diamond cubic Si in Fd-3m, C on Si's site next to Te on Si's site, charge 0, atom: C with 3 Si at 1.87 to 1.88 Å, part of the defect by r2SCAN ΔSCF (remark: such values missed their lab check; one k-point can split like atoms by about 0.3 eV) -> ΔE_B(C 1s) relative to C_Si (q = 0) -1.93 eV, C 1s BE shift due to initial-state effects, relative to the C-on-Si defect at q = 0 -1.69 eV, final-state component of the C 1s CLS (vs. C_Si with q = 0) -0.24 eV
α-quartz SiO2(0001) with 9.7 geminal silanols per nm², C atom (in C12H33N4Zr; bonded to 2 H, N and C; C-N 1.48 Å, C-C 1.51 Å) of reacted Zr(NEtMe)4 (turned into C12H33N4Zr (with H from the slab, on O)), coverage 0.70 per nm² by HSE06 ΔSCF on r2SCAN+rVV10 geometries (remark: not checked against measurements; other products may be lower) -> core-level C 1s binding-energy shift (relative to C bonded to 2 H, N and C in gaseous Zr(NEtMe)4) 0.77 eV
bare NiSi (010) substrate (Pnma axes, b < a, c), C atom (bonded to 3 H and Zn) of intact adsorbed ZnMe2, adsorbed at a surface density of 0.89 × 10¹⁴ per cm² by r2SCAN ΔSCF on r2SCAN+rVV10 geometries (remark: not checked against measurements; the thin slab distorts; the surface is metastable, as it has a lower form; at best metastable, as a reacted form is lower) -> core-level C 1s binding-energy shift (relative to C bonded to 3 H and Zn in gaseous ZnMe2, after adding the adsorbate-free surface's work function) -2.14 eV, initial-state part of the C 1s shift (relative to C bonded to 3 H and Zn in gaseous ZnMe2, after adding the adsorbate-free surface's work function) 0.81 eV, final-state (screening) part of the C 1s shift (relative to C bonded to 3 H and Zn in gaseous ZnMe2, after adding the adsorbate-free surface's work function) -2.95 eV
hydroxylated bixbyite In₂O₃(111) surface with 3.4 bridging OH groups per nm², C atom (in C2H5S; bonded to 3 H and C) of reacted EtSH (split into C2H5S (on In) and H (on O)), adsorbed at a surface density of 0.56 × 10¹⁴ per cm² by HSE06 ΔSCF on r2SCAN+rVV10 geometries (remark: not checked against measurements; other products may be lower) -> shift in carbon 1s binding energy from that of C bonded to 3 H and C in ethyl mercaptan vapor -1.55 eV